| Compound | Symmetry | System | Functional | Remark | Harmonic wavenumber [cm⁻¹] |
|---|---|---|---|---|---|
| amorphous SiO2 with a surface OH density of 4.1 nm⁻² | - | band of the N-C stretch of CH2 bonded to C and N (mixed with the rock of CH3 bonded to C; C-C stretch of CH3 bonded to C; one mode per cell) at the reacting site after the step O-H* + Hf(NEtMe)4 → O-Hf(NEtMe)3* + HNEtMe, slab model with a cell area of 1.5 nm² | rev-vdW-DF2 | such values missed their lab check in r2SCAN+rVV10; one small patch, and a learned potential made the glass; the product may have lower forms | 863 |
| diamond cubic elemental silicon | - | complex of a substitutional germanium dopant and interstitial chlorine, charge +1, C1 symmetry, local vibrational mode: the only one, an asymmetric Si-Cl-Si stretch | RPBE at r2SCAN's lattice | may depend on the cell's size and k-points | 524 |
| beta-trisilicon tetranitride | P6_3/m, no. 176 | nitrogen-on-silicon antisite defect, charge 0, C1 symmetry, local vibrational mode: the 3rd highest of 3 found about its light atoms, mainly a stretch of N-N, in a phonon gap | RPBE at r2SCAN's lattice | its lab check passed, but had no case like this; further local modes may be missing; may lie within the host's longitudinal optical band | 766 |